Crystal & System & Theory & Remark & Result \\
\hline
gas-phase dissociative electron attachment e⁻ + Ta(NtBu)F2 → TaF2⁻ + NtBu & - & PBE0-D3(BJ)//ωB97X-D3(BJ) & not checked against measurements; a ground state's spin is unsure & reaction threshold energy from thermochemistry at 0 K 4.61 eV \\
SiH* on Ru(0001) & 1.02 nm² cell & r2SCAN+rVV10//rev-vdW-DF2 & - & mean formation energy per adsorbate at 14.7 per nm², against SiH$_{4}$(g) and H$_{2}$(g) -1.33 eV; mean formation energy per adsorbate at 15.7 per nm², against SiH$_{4}$(g) and H$_{2}$(g) -1.19 eV \\